Calculated properties

At the r2SCAN level, NbPd6W (Pmm2) shows a reflectance dip wavelength of 620 nm and a reflectance R(λ_dip) of 57 %.
According to r2SCAN, Mg2Zn3Ga (Cm) has a reflectance dip wavelength of 660 nm and a reflectance R(λ_dip) of 64 %.
At the r2SCAN level, Mo6S8Sc (R-3) shows a reflectance dip wavelength of 470 nm and a reflectance R(λ_dip) of 40 %.
According to r2SCAN, Y4MgAgZn2 (R-3m) has a reflectance dip wavelength of 400 nm and a reflectance R(λ_dip) of 45 %.
According to r2SCAN, Mg2SrY (P4/mmm) has a reflectance dip wavelength of 510 nm and a reflectance R(λ_dip) of 43 %.
According to r2SCAN, Ag4Al2MgSr (R-3m) has a reflectance dip wavelength of 490 nm and a reflectance R(λ_dip) of 51 %.
At the r2SCAN level, AgIn3Mg3Rh2 (P-62m) shows a reflectance dip wavelength of 520 nm and a reflectance R(λ_dip) of 43 %.
At the r2SCAN level, O7Sr3Ta2 (I4/mmm) shows a reflectance dip wavelength of 510 nm and a reflectance R(λ_dip) of 1 %.
According to r2SCAN, BaIn2Sn9 (R-3m) has a reflectance dip wavelength of 560 nm and a reflectance R(λ_dip) of 71 %.
At the r2SCAN+rVV10 level, LaYTe2 (R3m) shows a reflectance dip wavelength of 530 nm and a reflectance R(λ_dip) of 15 %.
According to r2SCAN, La5RhZn4 (P4/mmm) has a reflectance dip wavelength of 630 nm and a reflectance R(λ_dip) of 54 %.
At the r2SCAN level, Bi2NiY (P4/nmm) shows a reflectance dip wavelength of 390 nm and a reflectance R(λ_dip) of 42 %.